Q: What does PBEsol give for tetragonal Mo$_2$Cu$_3$ (P4/nmm) (cell parameters taken from Ta$_2$Cu$_3$)?
A: The RI at 193 nm is 0.984 and the optical constant k at λ = 193 nm is 2.021.

Q: What does r2SCAN give for trirutile CuTa$_2$O$_6$ (-1.5% axial strain in the [110] direction)?
A: The mean transverse normal strain is 0.774 %.

Q: What does r2SCAN give for tetragonal Tm$_2$PdPtP$_2$ (P$\bar{4}$m2)?
A: The formation energy from the elements is -1.07 eV atom⁻¹.

Task: estimate the TASK result for Sn6Ge7Pb3 (Pm) (at 2 GPa).
Answer: electronic density of states near the Fermi level (within about 0.4 eV) 0.126 states/eV per atom

Task: estimate the LDA result for trigonal IrCu$_4$Ag (P3m1) (+2% axial strain in the [11$\bar{2}$0] direction).
Answer: strain energy per atom 2.443 meV per atom and uniaxial normal stress (compression negative) 3.202 GPa

Q: What does HSE06+D3(BJ) give for trigonal H$_2$Mg$_2$O$_3$ (P$\bar{3}$m1)?
A: The calculated bandgap is 5.61 eV.

Q: What does PET-OMAD-S (machine-learned potential) give for orthorhombic AgZn$_5$ (Cmmm)?
A: The Debye temperature from elastic constants is 179.3 K.

Q: What does HSE06 give for tetragonal Rb$_2$CaMgBi$_2$ (P$\bar{4}$m2)?
A: The lattice constant a is 5.198 angstrom, the c lattice constant is 8.767 angstrom, the mass density is 4.580 g/cm^3 and the average nearest-neighbour interatomic distance is 3.392 angstrom.

Q: What does r2SCAN give for Mn2CrGeS6 (R3) (+1.5% uniaxial strain along [0001])?
A: The electronic density of states near the Fermi level (within about 0.2 eV) is 0.211 states/eV per atom, the spin polarization around the Fermi energy is 40.72 % and the maximum spin magnetic moment on a single atom is 3.640 μ_B.

Task: estimate the r2SCAN result for orthorhombic MgVO$_3$ (Cmcm).
Answer: maximum spin magnetic moment on a single atom 1.025 μ_B

Task: estimate the PBEsol result for cubic NaYCo$_4$O$_8$ (F$\bar{4}$3m).
Answer: volume per atom 10.3 Å³ per atom

Task: estimate the r2SCAN result for tetragonal InSc$_4$N$_5$ (I4/m) (+1.5% biaxial strain parallel to (001), zero out-of-plane strain).
Answer: calculated bandgap 1.33 eV

Q: What does PBEsol give for cubic FrKAlAgCl$_6$ (F$\bar{4}$3m)?
A: The optical constant k at λ = 193 nm is 0.625, the long-wavelength refractive index n$_∞$ averaged over polarisation directions is 1.868 and the n$_e$ − n$_o$ is 0.000.

Q: What does PBEsol give for BaSrSe2O8 (No. 164) (at the lattice parameters of BaSrS2O8)?
A: The B$_0$ is 77 GPa.

Task: estimate the PBEsol+SOC result for UPAs (P4/nmm).
Answer: net magnetization 0.35 μB per atom

Task: estimate the WC result for orthorhombic Fe$_3$PtNi$_4$ (Pmmm).
Answer: electronic density of states near the Fermi level (within about 0.2 eV) 0.864 states/eV per atom, spin polarization around the Fermi energy -55.03 % and maximum spin magnetic moment on a single atom 2.833 μ_B